DFT results

amorphous InGaZnO4 of low density (5.53 g/cm³), O atom (bonded to 1 In and 2 Ga; 3.28 Å from the defect) at an O vacancy (charge +2; the missing O was bonded to 2 In and 2 Zn; nearest metals In at 2.0 Å, Zn at 2.5 Å, In at 2.6 Å, Zn at 3.1 Å and Zn at 3.3 Å) by r²SCAN (remark: such values missed their lab check; a learned potential made the glass; includes a lasting rearrangement of the glass) -> electric quadrupole coupling constant C_Q of the O-17 nucleus 5.86 MHz, asymmetry parameter of the nuclear quadrupole interaction 0.60